First-principles data

Compound, Space group, Method, Remark, Mean electronic relative permittivity, Long-wavelength refractive index (mean over directions)
Mg₃In₂Se₆ (magnesium indium selenide), "R3, no. 146", GGA-PBEsol, doubtful, 6.170, 2.484